DFT results

Compound; Case; Method; Remark; net unpaired spin inside the atomic Voronoi polyhedron [electrons]; p contribution to the site's PAW-sphere spin magnetisation [electrons]; Nd↑ − Nd↓ in the atom's PAW sphere [electrons]
monoclinic hafnium oxide; aluminum-for-hafnium substitution adjacent to a tin-for-hafnium substitution, charge 0, spin 1/2, about C1 symmetry, nucleus: Hf with 7 O at 2.03 to 2.28 Å, 2.28 Å from the atom with the most spin; DFT-HSE06; a lower, rearranged state exists; -0.010; -0.001; -0.009